We ran ωB97X-D3(BJ) on gaseous Co(EtCp)Cl and found that its dipole moment is 3.80 D.
When an O atom (bonded to 2 In and 2 Zn; 3.04 Å from the defect) at interstitial H (charge +1; as a hydroxyl; nearest metals Zn at 2.4 Å, Zn at 2.5 Å, Zn at 2.6 Å, In at 2.7 Å and Zn at 3.0 Å) in amorphous oxide of In and Zn in the atomic ratio 1:2 is calculated with HSE06 on r2SCAN geometries (remark: such values missed their lab check; a learned potential made the glass), the quadrupole coupling C_Q of ¹⁷O is -3.43 MHz.
We ran DD-r2SCAN on C_Si-Si_C in 4H-carborundum (P63mc, hexagonal) (lowest formation energy configuration for each q) (remark: not checked against measurements) and found that its relaxation volume (charge +1, Fermi level at the valence band top) is 3.8 Å³, its relaxation volume (charge +1, Fermi level at the conduction band bottom) is 4.2 Å³, its slope of the formation energy with tensile biaxial strain in the (001) plane (charge +1, Fermi level at the valence band top) is -91 meV/%, its slope of the formation energy with tensile strain under uniaxial stress along [100] (charge +1, Fermi level at the valence band top, minimum over orientations) is -71 meV/% and its slope of the formation energy with tensile strain under uniaxial stress along [100] (charge +1, Fermi level at the valence band top, maximum over orientations) is 32 meV/%.
When W(100) with subsurface interstitial H (1.2 H atoms/nm², lowest-energy site 2.15–4.3 Å below the surface) is calculated with r2SCAN+rVV10 on rescaled rev-vdW-DF2 geometries, the absorption energy (H taken from gaseous ½ H2, negative if exothermic) is 0.80 eV.